First-principles data

| Compound | Case | Method | Remark | Result |
|---|---|---|---|---|
| cyclo[C(CHCO)CHCHCHCH]* → cyclo[C(CH)CHCHCHCH]* + CO* on the Rh(100) surface | - | rev-vdW-DF2 | this method missed its lab check | reaction barrier measured from the adsorbed reactant 0.54 eV |
| HI* → H* + I* on N(CH3)2-precovered Mo(110) (4.5 N(CH3)2/nm²) | A = 1.12 nm² | rev-vdW-DF2 | this method missed its lab check on clean surfaces' barriers; the layer rearranges into a higher form than its reference, and a lower one may exist; the saddle is mainly another motion than the bond's breaking | reaction barrier measured from the adsorbed reactant 0.26 eV; activation energy of the reverse reaction from the separately adsorbed products 2.65 eV |
| SiH2OH(a) → SiHOH(a) + H(a) on the Ru(10-11) facet | - | RPBE//rev-vdW-DF2 | - | reaction barrier measured from the adsorbed reactant 0.01 eV |
| reaction AlH3(N(CH3)3)* → AlH2(N(CH3)3)* + H* on Al/Ni-terminated NiAl(110) precovered with 2.4 dmap per nm² | 1.64 nm² cell, dmap: 1-dimethylamino-2-propoxide | RPBE//rev-vdW-DF2 | the layer has a lower arrangement that the search missed | reaction barrier measured from the adsorbed reactant 0.07 eV |
| dissociation of Ru(CH3CH(CH2)CH3)Cl3* into RuCl3* and CH3CH(CH2)CH3* on Al/Ru-terminated RuAl(110) | - | RPBE//rev-vdW-DF2 | - | reaction barrier measured from the adsorbed reactant 0.64 eV |
| H2* → 2 H* on Ir(211) with 2.2 nm⁻² of preadsorbed hexafluoroacetylacetonate | 1.82 nm² cell, hfac: hexafluoroacetylacetonate | r2SCAN+rVV10//rev-vdW-DF2 | the same calculation in rev-vdW-DF2 missed its lab check on clean surfaces' barriers; it may split as it lands; the saddle is mainly another motion than the bond's breaking | reaction barrier measured from the adsorbed reactant 0.02 eV |
| the reaction Hf(NH2)Br4* → Hf(NH)Br4* + H* on Hf/N-terminated HfN(100) | - | r2SCAN+rVV10//rev-vdW-DF2 | the same calculation in rev-vdW-DF2 missed its lab check | reaction barrier measured from the adsorbed reactant 1.36 eV |
| reaction dmap* → CH3N(CH3)CH2C(CH3)O* + H* on Ni/Si-terminated NiSi(111) precovered with 10.4 O per nm² | 1.16 nm² cell, dmap: 1-dimethylamino-2-propoxide | r2SCAN+rVV10//rev-vdW-DF2 | the same calculation in rev-vdW-DF2 missed its lab check on clean surfaces' barriers; the surface itself rearranges; the layer rearranges into a lower form than its reference; the layer has a lower arrangement that the search missed; counts from the reactant's rearranged layer; the search may have missed a lower arrangement of the layer; may include a further rebuilding of the surface | reaction barrier measured from the adsorbed reactant 1.89 eV |